Simulation summary

NiRuTi₂Ge₂ (Pmn2₁), In-for-Ge substitution (next to 1 Ni, 3 Ru and 5 Ti), 1 in 8
functional: PBEsol
substitution energy: 2.30 eV

AlZnAgSc (F4̄3m), Sn-for-Al substitution, 1 in 8
functional: PBEsol
substitution energy: 0.43 eV